DFT results

According to RPBE on rescaled r2SCAN geometries, a suspended 1.54 nm diameter [110]-oriented nanowire of elemental tantalum in No. 229 (48 atoms per unit cell) (remark: this method missed its lab check on elements' work functions) has a work function of 3.73 eV. According to rev-vdW-DF2, N(CH3)2 adlayer on Al-terminated Ni2Al3(10-11) (cell cross-section 1.21 nm^2) has a work function at a coverage of 3.3 per nm² of 2.79 eV, a mean atoms-in-molecules (Bader) net charge per adsorbate at 3.3 per square nanometre of -0.93 e, a work function at a coverage of 4.1 per nm² of 2.90 eV, a mean atoms-in-molecules (Bader) net charge per adsorbate at 4.1 per square nanometre of -0.90 e, a work function at a coverage of 5.0 per nm² of 2.87 eV and a mean atoms-in-molecules (Bader) net charge per adsorbate at 5.0 per square nanometre of -0.90 e. At the rev-vdW-DF2 level, an adlayer of CH3CH(CH2)CH3 on Al-terminated D023-ZrAl3(110) (1.47 nm² cell) shows a work function at a coverage of 2.7 per nm² of 4.15 eV, a mean atoms-in-molecules (Bader) net charge per adsorbate at 2.7 per square nanometre of -0.75 e, a work function at a coverage of 3.4 per nm² of 4.36 eV, a mean atoms-in-molecules (Bader) net charge per adsorbate at 3.4 per square nanometre of -0.71 e, a work function at a coverage of 4.1 per nm² of 4.39 eV and a mean atoms-in-molecules (Bader) net charge per adsorbate at 4.1 per square nanometre of -0.70 e. According to RPBE on rescaled PBEsol geometries, a self-supporting film (orientation (111), thickness 0.68 nm) of platinum in No. 225 (3 atomic planes, ordered array of 7.5 H adatoms per nm² on the upper surface) (remark: this method missed its lab check on elements' work functions) has a (Φ_top + Φ_bottom)/2 of 5.55 eV. According to RPBE//r2SCAN+rVV10, N/Mo(211) with 6.2 N atoms nm⁻² adsorbed on the originally clean surface (0.97 nm^2 surface supercell) (remark: r2SCAN+rVV10 missed its lab check on level shifts; r2SCAN+rVV10's magnetism here may be an artefact) has a work function Φ of 4.34 eV and a change in work function from the unmodified surface of 0.40 eV. According to DFT (r2SCAN), a suspended 0.65 nm diameter [110]-oriented nanowire of diplatinum silicide in No. 139 (Pt8Si4 per period, 12 atoms in total) (remark: this method missed its lab check on elements' work functions; partly reconstructed from the ideal cut; counted from a Fermi level inside its gap) has a work function of 4.86 eV. According to RPBE on rescaled r2SCAN geometries, a self-supporting film (orientation (100), thickness 0.9 nm) of hafnium(III) nitride in No. 225 (4-layer slab) (remark: this method missed its lab check on elements' work functions) has a work function of 2.17 eV. According to RPBE//r2SCAN+rVV10, initially bare ZrN(100), after adsorbing 28.6 O per nm² (0.84 nm² cell) (remark: a rebuilt layer, which a real surface needn't reach; its electronic state is in doubt; the slab may be too thin) has a work function Φ of 4.69 eV and a change in work function from the unmodified surface of 2.56 eV. At the RPBE//r2SCAN+rVV10 level, originally bare NbN(100) in which 2.6 N per nm² were replaced by 3 F apiece (0.78 nm^2 surface supercell) shows a work function Φ of 5.93 eV and a change in work function from the unmodified surface of 2.93 eV. At the RPBE on rescaled r2SCAN geometries level, a free-standing 3.95 nm thick (110) film of Ir in Fm-3m (29 atomic layers) (remark: this method missed its lab check on elements' work functions) shows a work function of 4.77 eV. At the PBEsol on rescaled r2SCAN geometries level, a self-supporting film (orientation (111), thickness 1.19 nm) of metallic silver in No. 225 (5 atomic planes, ordered array of 6.9 Cl adatoms per nm² on the upper surface) (remark: this method missed its lab check on elements' work functions) shows a (Φ_top + Φ_bottom)/2 of 5.21 eV. According to RPBE on rescaled r2SCAN geometries, a self-supporting film (orientation (0001), thickness 1.16 nm) of titanium in No. 194 (5-layer slab) (remark: this method missed its lab check on elements' work functions) has a work function of 4.00 eV. At the PBEsol on rescaled r2SCAN geometries level, a suspended 0.85 nm diameter [001]-oriented nanowire of ditantalum silicide in No. 140 (Ta12Si6 per period, 18 atoms in total) (remark: this method missed its lab check on elements' work functions) shows a work function of 3.96 eV. According to RPBE on rescaled r2SCAN geometries, a self-supporting film (orientation (0001), thickness 1.12 nm) of rhenium in No. 194 (5-layer slab) (remark: this method missed its lab check on elements' work functions) has a work function of 4.83 eV. According to r2SCAN+rVV10, restructured C54 TiSi2(001) with 15.3 O nm⁻² adsorbed on the initially bare surface (1.57 nm^2 surface supercell) (remark: a rebuilt layer, which a real surface needn't reach) has a work function Φ of 4.72 eV and a change in work function from the unmodified surface of 0.21 eV. At the PBEsol on rescaled r2SCAN geometries level, a self-supporting film (orientation (111), thickness 1.85 nm) of Al1 Sc1 in No. 221 (19 atomic layers, symmetric Al termination) (remark: this method missed its lab check on elements' work functions) shows a work function of 4.54 eV. According to rev-vdW-DF2, an adlayer of dmap on Al-terminated NiAl(100) (1.0 nm² cell, dmap: 1-dimethylamino-2-propoxide) (remark: a forced packing, past saturation) has a work function at a coverage of 5.0 per nm² of 2.96 eV, a mean atoms-in-molecules (Bader) net charge per adsorbate at 5.0 per square nanometre of -0.91 e, a work function at a coverage of 6.0 per nm² of 3.05 eV and a mean atoms-in-molecules (Bader) net charge per adsorbate at 6.0 per square nanometre of -0.89 e. At the r2SCAN+rVV10 level, initially bare Nb(110), after adsorbing 3.3 Br per nm² (0.92 nm² cell) (remark: this method missed its lab check on level shifts) shows a work function Φ of 4.25 eV and a change in work function from the unmodified surface of -0.44 eV.